Computed values

Within mBEEF, a neutral Pd-on-Sc antisite defect in In4 Pd2 Sc3 in No. 174 (27-atom simulation cell) is found to have a density of states within about 0.4 eV of the Fermi level of 0.444 states/eV per atom.

Within DFT (r2SCAN), a neutral native Pt interstitial in B2 Ba2 Ca1 Pt7 in No. 12 (36-atom simulation cell) is found to have a density of states within about 0.4 eV of the Fermi level of 0.266 states/eV per atom.

Within r2SCAN-L, a neutral Co-on-Al antisite defect (11-fold site) in Al5 Co1 Ti1 in No. 123 (28-atom simulation cell) is found to have a density of states within about 0.4 eV of the Fermi level of 0.471 states/eV per atom.

A Ga substitutional on Al in Al2 Sn4 Sr3 in No. 12 (sublattice concentration 1/6) was studied in MS2, where its density of states within about 0.4 eV of the Fermi level equals 0.225 states/eV per atom.

Within optB88-vdW, Bi2 Pd4 Sr1 in No. 136 is found to have a density of states within about 0.4 eV of the Fermi level of 0.544 states/eV per atom.

Within DFT-PBEsol, a Sc substitutional on Nb in Ge2 Nb1 Sb2 V1 in No. 99 (sublattice concentration 1/4) is found to have a density of states within about 0.4 eV of the Fermi level of 0.389 states/eV per atom.

Hg substituting for Al (site 2 of 3) in Ti2Cu3Al3 in Pmmm (1 in 12) was studied in HISS, where its density of states within about 0.4 eV of the Fermi level equals 0.532 states/eV per atom.

A Cd substitutional on Ta in hexagonal tantalum diboride (sublattice concentration 1/24) was studied in hybrid DFT (HSE06), where its density of states within about 0.4 eV of the Fermi level equals 0.260 states/eV per atom.

As5 Ca8 S1 in No. 82 was studied in DFT-PBEsol, where its density of states within about 0.4 eV of the Fermi level equals 0.469 states/eV per atom.

Within vdW-DF-cx, a La substitutional on Ba in As1 Ba3 Sr1 in No. 166 (sublattice concentration 1/21) is found to have a density of states within about 0.4 eV of the Fermi level of 1.044 states/eV per atom.

A Ni substitutional on Pd (next to 4 Hf and 8 Pd) in Hf1 Pd6 Sc1 in No. 123 (sublattice concentration 1/24) was studied in hybrid DFT (HSE06) (remark: doubtful: the average over energy may be far from the value at the Fermi level itself, and can even change the other way), where its density of states within about 0.4 eV of the Fermi level equals 0.167 states/eV per atom.

Ba2CuO3 in Immm was studied in HISS, where its density of states within about 0.4 eV of the Fermi level equals 0.085 states/eV per atom.

Ag4 La1 Zn1 in No. 216 was studied in HSEsol, where its density of states within about 0.4 eV of the Fermi level equals 0.397 states/eV per atom.

Within SOGGA, Zr substituting for Ru in RuO2 in P42/mnm (1 in 8) is found to have a density of states within about 0.4 eV of the Fermi level of 0.635 states/eV per atom.

Co5 Cu2 in No. 156 was studied in DFT (r2SCAN), where its density of states within about 0.4 eV of the Fermi level equals 0.669 states/eV per atom, its spin polarisation near the Fermi level equals -59.49 % and its largest spin moment on one atom equals 1.892 μB.

Within optB88-vdW, ScS (scandium monosulfide) in No. 194 is found to have a density of states within about 0.4 eV of the Fermi level of 0.602 states/eV per atom.

A neutral Ti monovacancy in La1 Rh2 Ti2 in No. 139 (25-atom simulation cell) was studied in hybrid DFT (HSE06), where its density of states within about 0.4 eV of the Fermi level equals 0.748 states/eV per atom.

Within r2SCAN-L, an Al substitutional on Cd in Ca5 Cd1 Cu2 in No. 69 (sublattice concentration 1/4) is found to have a density of states within about 0.4 eV of the Fermi level of 0.693 states/eV per atom.

An In substitutional on Zr in ordered Zr$_{0.5}$Ti$_{0.5}$Te$_2$ in No. 10 (sublattice concentration 1/4) was studied in rVV10, where its density of states within about 0.4 eV of the Fermi level equals 0.493 states/eV per atom.

A Mn substitutional on Ti (next to 1 Al, 12 Fe and 3 Ti) in Al1 Fe8 Ti3 in No. 156 (sublattice concentration 1/9) was studied in DFT (r2SCAN) (remark: doubtful), where its density of states within about 0.4 eV of the Fermi level equals 0.556 states/eV per atom, its spin polarisation near the Fermi level equals -9.27 %, its net spin moment of the cell equals 46.83 μB and its largest spin moment on one atom equals 3.651 μB.

Within hybrid DFT (HSE06), a neutral Au monovacancy (next to 1 Ag, 5 Au, 3 In and 1 Sb) in Ag1 Au6 In2 Sb1 in No. 8 (30-atom simulation cell) is found to have a density of states within about 0.4 eV of the Fermi level of 0.274 states/eV per atom.

A neutral La-on-Rh antisite defect in La2 Rh3 Zn1 in No. 166 (24-atom simulation cell) was studied in r2SCAN+rVV10+SOC, where its density of states within about 0.4 eV of the Fermi level equals 0.539 states/eV per atom.

A neutral Zn monovacancy (site 2 of 3) in Ca1 Mg2 Zn9 in No. 12 (36-atom simulation cell) was studied in BEEF-vdW, where its density of states within about 0.4 eV of the Fermi level equals 0.295 states/eV per atom.

Within DFT-PBEsol, C3 Hf2 Ti1 in No. 164 is found to have a density of states within about 0.4 eV of the Fermi level of 0.163 states/eV per atom.